Calculated properties

Q: What does r²SCAN with HSE06 band edges give for Cu vacancy in Cu2MgSiTeSe3 (space group Cm) (in the growth that favours it most)?
A: The ΔEf(q = 0) with the Fermi energy at the VBM is 0.81 eV and the ΔEf(q = -1) with the Fermi energy at the VBM is 0.89 eV.

Task: estimate the r²SCAN with HSE06 band edges result for a Mg vacancy in YMgInS4 (space group Imma) (in the growth that favours it most) (remark: further charges may be stable).
Answer: ΔEf(q = +4) with the Fermi energy at the VBM 0.59 eV, ΔEf(q = +3) with the Fermi energy at the VBM 0.68 eV, ΔEf(q = +2) with the Fermi energy at the VBM 0.70 eV, ΔEf(q = 0) with the Fermi energy at the VBM 1.95 eV and ΔEf(q = -2) with the Fermi energy at the VBM 4.53 eV